DFT results

GGA-PBEsol run on ZrWN2 (space group P-3m1, No. 164) (remark: doubtful) finished: mean Fermi velocity = 3.605 10⁵ m/s
MACE-MPA-0 (machine-learned potential) run on HfZr4Se10 (space group R-3m, No. 166) finished: elastic constant C44 = 19.98 GPa, Poisson's ratio (Hill average) = 0.282, longitudinal speed of sound in a polycrystal = 4.528 km/s, transverse speed of sound in a polycrystal = 2.496 km/s, elastic Debye temperature = 295.1 K